DFT results

## RuAl (No. 221), compressed along the [110] axis, cell otherwise free to relax
r2SCAN results
remark: run without spin, though a magnetic state lies lower at the highest stress
(V − V_0)/V_0 at 0.8% strain in compression: -0.4 %
(V − V_0)/V_0 at 2% strain in compression: -0.9 %
(V − V_0)/V_0 at 4% strain in compression: -1.7 %
(V − V_0)/V_0 at 6% strain in compression: -2.4 %
(V − V_0)/V_0 at 8% strain in compression: -3.0 %
(V − V_0)/V_0 at 10% strain in compression: -3.3 %

## Rh (No. 225), uniaxial tension along [100] superimposed on a constant hydrostatic pressure of 8 GPa, other stress components relaxed, stress and strain relative to the hydrostatic state
r2SCAN results
remark: run without spin, though a magnetic state lies lower at the highest stress; past the first instability in r2SCAN
ΔV/V_0 at 12.5% tensile strain: 5.6 %
ΔV/V_0 at 15% tensile strain: 6.6 %
ΔV/V_0 at 17.5% tensile strain: 7.6 %
ΔV/V_0 at 20% tensile strain: 8.6 %
ΔV/V_0 at 22.5% tensile strain: 9.8 %
ΔV/V_0 at 25% tensile strain: 11.1 %

## Ta (No. 229), compressed along the [111] axis, cell otherwise free to relax
r2SCAN results
(V − V_0)/V_0 at 0.8% strain in compression: -0.2 %
(V − V_0)/V_0 at 2% strain in compression: -0.6 %
(V − V_0)/V_0 at 4% strain in compression: -1.1 %
(V − V_0)/V_0 at 6% strain in compression: -1.3 %
(V − V_0)/V_0 at 8% strain in compression: -1.8 %

## TaN (No. 187), WC prototype, [101̄0] tensile loading, all other stresses zero
r2SCAN results
ΔV/V_0 at 1% tensile strain: 0.6 %
ΔV/V_0 at 2.5% tensile strain: 1.5 %
ΔV/V_0 at 5% tensile strain: 3.2 %
ΔV/V_0 at 7.5% tensile strain: 4.9 %
ΔV/V_0 at 10% tensile strain: 6.8 %
ΔV/V_0 at 12.5% tensile strain: 8.6 %